First-principles data

tetragonal Hf2PtCu (P4/mmm, tetragonal)
functional: optB88-vdW
density of states within about 0.2 eV of the Fermi level: 0.753 states/eV per atom

cubic MoCoSi (F-43m, cubic), (110) surface, thickness t = 5.9 Å
functional: GGA-PBE
density of states within about 0.2 eV of the Fermi level: 0.622 states/eV per atom

orthorhombic PtPdGe2 (Pmc2_1, orthorhombic), (010) surface, thickness t = 6.2 Å
functional: AM05
density of states within about 0.2 eV of the Fermi level: 0.484 states/eV per atom

TiHfCN (P4/mmm), (110) surface, 8.9 Å film
functional: GGA-PBE
density of states within about 0.2 eV of the Fermi level: 0.257 states/eV per atom

hcp Al, (11-20) surface, thickness t = 8.5 Å
functional: GGA-PBE
remark: doubtful
density of states within about 0.2 eV of the Fermi level: 0.415 states/eV per atom

TaWSi4, (010) film, about 8 Å thick ({001} on the underlying tetragonal axes)
functional: GGA-PBEsol
remark: doubtful
density of states within about 0.2 eV of the Fermi level: 0.391 states/eV per atom

Ti3GaAl2, (001)-oriented film, ~14 Å slab cut parallel to the {101} planes of the tetragonal parent structure
functional: GGA-PBE
density of states within about 0.2 eV of the Fermi level: 1.095 states/eV per atom

rhombohedral FePd (R-3m, rhombohedral)
functional: LDA
density of states within about 0.2 eV of the Fermi level: 0.858 states/eV per atom
mean Fermi velocity: 3.844 10⁵ m/s
spin polarisation near the Fermi level: -65.93 %
largest spin moment on one atom: 2.774 μB
expt.: FePd (CuAuI type, P4/mmm): ordered moment 2.85 μB (for Fe)

rhombohedral PdNi (R-3m, rhombohedral), (10-10) surface, thickness t = 6.1 Å
functional: GGA-PBEsol
density of states within about 0.2 eV of the Fermi level: 1.611 states/eV per atom
spin polarisation near the Fermi level: -72.51 %
largest spin moment on one atom: 0.861 μB

Cu, (111) film, about 10 Å thick, with In for the outermost Cu
functional: LDA
density of states within about 0.2 eV of the Fermi level: 0.284 states/eV per atom

AuS (P63mc), (10-10) surface, 6.6 Å film
functional: LDA
density of states within about 0.2 eV of the Fermi level: 0.847 states/eV per atom

rhombohedral Zr2CN (R-3m, rhombohedral)
functional: GGA-PBE
density of states within about 0.2 eV of the Fermi level: 0.254 states/eV per atom
mean Fermi velocity: 8.089 10⁵ m/s